DFT results

Task: estimate the r2SCAN result for cubic LiMoOsIn [F-43m, no. 216].
Answer: atomic volume 15.2 Å³ per atom

Q: What does r2SCAN give for CsCdTlCl6 [P312]?
A: The atomic volume is 34.9 Å³ per atom.

Q: What does r2SCAN give for monoclinic Ag2HgGeS2Se2 [C2, no. 5]?
A: The atomic volume is 24.6 Å³ per atom.

Task: estimate the r2SCAN result for Pt2AgGa2 [P-3m1].
Answer: atomic volume 17.2 Å³ per atom

Q: What does r2SCAN give for trigonal ordered BeZnS1.25Se0.75 [P3m1, no. 156]?
A: The atomic volume is 18.1 Å³ per atom.

Task: estimate the HSE06 result for cubic ordered MgAuAl0.75Ga0.25 [P-43m, no. 215].
Answer: atomic volume 20.0 Å³ per atom

Q: What does r2SCAN+D3(BJ) give for orthorhombic Sc2GaP [Cmcm, no. 63]?
A: The atomic volume is 19.1 Å³ per atom.

Q: What does PET-OMAD-S (machine-learned potential) give for orthorhombic Cu2SiTe3 [Imm2, no. 44]?
A: The atomic volume is 25.6 Å³ per atom.

Q: What does SOGGA11 give for Cd3HgSTe3 [P3m1] (-0.5% uniaxial strain along [11-20])?
A: The atomic volume is 35.5 Å³ per atom.

Task: estimate the HSE06+D3(BJ) result for HfZrS3Te [P3m1] (+0.75% biaxial strain in the (0001) plane).
Answer: atomic volume 23.2 Å³ per atom

Q: What does r2SCAN give for Na4GaICl4 [C2/m]?
A: The atomic volume is 25.5 Å³ per atom.

Task: estimate the PET-OMat-S (machine-learned potential) result for rhombohedral CdInSbTe [R3m, no. 160].
Answer: atomic volume 36.6 Å³ per atom